compound, symmetry, system, method, result
CsKMg2Sb2, "P4mm, No. 99", "neutral native cesium interstitial, simulation box of 24 atoms", DFT (PBEsol), calculated widest gap near the Fermi level 0.918 eV; calculated gap between filled and empty levels 0.000 eV
BeZnS2 (010) surface, "Pmn2_1, No. 31", 14.5 Å thick film, DFT (r2SCAN), surface energy 0.62 J/m²
LaRhSn2, "R-3m, No. 166", "cobalt-on-rhodium substitution, 1/8 substitution", r2SCAN+rVV10, substitution energy 1.55 eV
SnSi3C2Ge2, "Pm, No. 6", "niobium-on-tin substitution (site 1 of 2), 1/4 substitution", hybrid DFT (HSE06), density of states within about 0.4 eV of the Fermi level 0.143 states/eV per atom
BaScSn, "P4/nmm, No. 129", -, hybrid DFT (HSE06), calculated band gap 0.00 eV
CoGa2Al6, P-62m, "(10-10) surface, 11.8 Å film", DFT (r2SCAN), mean distance to the nearest neighbour 2.484 Å; distance between the film's outermost nuclei 10.17 Å; shortest distance between two atoms 2.399 Å
Sr2BaCd3Pb2Te8, C2/m, -, DFT (PBEsol), volume 32.9 Å³ per atom
CoPt2 (100) surface, "I4/mmm, No. 139", 4.0 Å thick film, r2SCAN+rVV10, work function 4.77 eV
BaZn2Al, "R3m, No. 160", -, vdW-DF-cx, formation energy -0.19 eV per atom
Pb5S2SeTe2 (010) surface, "Imm2, No. 44", 12.4 Å thick film, hybrid DFT (HSE06), ionization potential 4.76 eV
Al2Se5, "C2/m, No. 12", -, HSE06+D3, lattice constant a 13.10 Å; lattice constant b 3.756 Å; lattice constant c 9.173 Å; density 4.149 g/cm³; mean distance to the nearest neighbour 2.404 Å; β of the conventional cell 127.2 °
Mg2Cd2ZnS5, "Cm, No. 8", -, DFT (r2SCAN), volume 23.0 Å³ per atom